Computed values

a mean-field microkinetic model on optB88-vdW//rev-vdW-DF2 (worse than guessing on published processes) run on thermal ALD of HfSi on Si-terminated HfSi(210) (axes b < c < a) from Hf(CH3O)(MeCp)2(CH3), then SiH4, then H2, doses: 10 Pa for 2 s then 100 Pa for 10 s then 100 Pa for 10 s, with 5 s purges (remark: this model missed its lab check; the model has no sink for the precursor's carbon, so any that stays limits growth; no growth of HfSi, with solid SiC favoured; that may be false, as this functional puts deposition too far uphill) finished: net Hf growth per cycle (100 °C) = 0.00 atoms/nm², net Si growth per cycle (100 °C) = 0.00 atoms/nm², net Hf growth per cycle (200 °C) = 0.00 atoms/nm², net Si growth per cycle (200 °C) = 0.00 atoms/nm², net Hf growth per cycle (300 °C) = 0.00 atoms/nm², net Si growth per cycle (300 °C) = 0.00 atoms/nm²